First-principles data

[LAK on r2SCAN geometries] non-crystalline InGaZnO4, Ga atom (bonded to 5 O; 3.43 Å from the defect) at an O vacancy holding two H (charge 0; as two H on metals; the missing O was bonded to 2 In, 1 Ga and 1 Zn; nearest metals Ga at 2.1 Å, In at 2.2 Å, Zn at 2.3 Å, In at 2.5 Å and Zn at 3.2 Å) (remark: such values missed their lab check; a learned potential made the glass; the sign means little, as η is near 1): quadrupole coupling C_Q of ⁷¹Ga = 13.5 MHz